WC-type ZrTe / PBE / average vF: 2.729 10⁵ m/s
VPtSi (F-43m), (110) surface, 6.1 Å film / LDA (remark: doubtful: it includes the strain energy of another functional's geometry) / surface energy: 2.2 J/m²
zinc-blende GaBi (F-43m), In substituting for Ga, 1 in 16 / PBE (remark: doubtful: it includes the strain energy of another functional's geometry) / substitution energy E_sub: 0.0 eV
(001)-oriented C54 TiSi2 surface (Fddd), slab thickness = 8.5 Å / MS2 / vacuum work function: 3.7 eV; vs lab value: TiSi2 (Fddd): work function = 3.95 eV
(100)-oriented InPb4Te5 surface (I4/mmm), slab thickness = 6.8 Å / AM05 / vacuum work function: 4.4 eV
(11-20)-oriented In2Al5 surface (R-3m), slab thickness = 6.2 Å / optB88-vdW (remark: doubtful) / electronic density of states near the Fermi level (within about 0.2 eV): 0.402 states/eV per atom
TiNbSi2 (Immm), (100) surface, 7.2 Å film / PBEsol / electronic density of states near the Fermi level (within about 0.2 eV): 0.697 states/eV per atom
(100)-oriented CaCo2P2 surface (I4/mmm), slab thickness = 7.7 Å / PBE / electronic density of states near the Fermi level (within about 0.2 eV): 0.538 states/eV per atom / largest single-site spin moment (m_max): 0.000 μB
Sn3GeSi2N8 (Pm) / AM05 / theoretical bandgap energy: 1.2 eV
NbSiC2 (P3m1) / PET-OMat-S (machine-learned potential) (remark: without LO-TO splitting) / maximum zone-center phonon frequency (no LO-TO splitting): 769 cm⁻¹
Hf5ZrCN5 (Cm) / r2SCAN / crystal density: 12.56 g/cc / mean NN distance: 2.245 Å / cell length a: 14.02 Å / length of lattice vector b: 3.214 Å / c-axis lattice parameter: 6.426 Å / β (conventional cell): 103.3 °
Pb6SSe3Te2 (Pm), neutral S-on-Pb antisite (site 2 of 6), 24-atom cell, from the pure elements / SevenNet-0 (machine-learned potential) / defect formation energy: 1.7 eV